Q: What does r2SCAN give for HgZn4Cl6 (P-4m2, No. 115) (wavelength: 633, thickness: 10)?
A: The reflectance contrast between polarisations at 633 nm is 69 points.

Q: What does PBEsol give for RaBaCu4As4 (Cmmm, No. 65) (wavelength: 633, thickness: 10)?
A: The reflectance contrast between polarisations at 633 nm is 28 points.

Task: estimate the PBEsol result for BaHf3S6 (C2/m, No. 12) (wavelength: 633, thickness: 10).
Answer: reflectance contrast between polarisations at 633 nm 9 points, ⟨σ_abs⟩/V over the 400–700 nm band for a small sphere in H₂O 10.0 μm² per μm³, ⟨σ_abs⟩/V over the 700–1350 nm band for a small sphere in H₂O 16.8 μm² per μm³ and imaginary part of the interband dielectric function averaged over 800–2500 nm 0.2

Task: estimate the PBEsol result for TlWO3 (Pm-3m, No. 221) (wavelength: 633, thickness: 200).
Answer: reflectance contrast between polarisations at 633 nm 0 points

Q: What does PBEsol give for SrZrSe2 (P4/mmm) (wavelength: 633, thickness: 10)?
A: The reflectance contrast between polarisations at 633 nm is 41 points, the ⟨σ_abs⟩/V over the 400–700 nm band for a small sphere in H₂O is 18.6 μm² per μm³, the ⟨σ_abs⟩/V over the 700–1350 nm band for a small sphere in H₂O is 21.2 μm² per μm³ and the imaginary part of the interband dielectric function averaged over 800–2500 nm is 5.7.

Task: estimate the PBEsol result for Li2PtSb (F-43m, No. 216) (wavelength: 633, thickness: 10).
Answer: reflectance contrast between polarisations at 633 nm 0 points, ⟨σ_abs⟩/V over the 400–700 nm band for a small sphere in H₂O 21.3 μm² per μm³, ⟨σ_abs⟩/V over the 700–1350 nm band for a small sphere in H₂O 13.4 μm² per μm³ and imaginary part of the interband dielectric function averaged over 800–2500 nm 8.1

Q: What does PBEsol give for CaAu2 (I4/mmm, No. 139) (wavelength: 633, thickness: 10)?
A: The reflectance contrast between polarisations at 633 nm is 3 points.

Q: What does r2SCAN+rVV10 give for Sr2C7P (P-1) (wavelength: 633, thickness: 10)?
A: The reflectance contrast between polarisations at 633 nm is 10 points.

Task: estimate the r2SCAN result for BaSrCu2Si2 (P-3m1) (wavelength: 633, thickness: 10).
Answer: reflectance contrast between polarisations at 633 nm 31 points

Task: estimate the PBEsol result for KNb2O5 (I41/amd, No. 141) (wavelength: 633, thickness: 10).
Answer: reflectance contrast between polarisations at 633 nm 56 points, ⟨σ_abs⟩/V over the 400–700 nm band for a small sphere in H₂O 8.0 μm² per μm³, ⟨σ_abs⟩/V over the 700–1350 nm band for a small sphere in H₂O 24.2 μm² per μm³ and imaginary part of the interband dielectric function averaged over 800–2500 nm 9.6

Task: estimate the r2SCAN result for SeI2Br (Imm2) (wavelength: 633, thickness: 10).
Answer: reflectance contrast between polarisations at 633 nm 42 points

Q: What does r2SCAN give for Li3BaCu2Si2 (R-3m, No. 166) (wavelength: 633, thickness: 10)?
A: The reflectance contrast between polarisations at 633 nm is 13 points.

Q: What does r2SCAN give for Na2Ca5O5 (I4/mmm, No. 139) (wavelength: 633, thickness: 10)?
A: The reflectance contrast between polarisations at 633 nm is 34 points.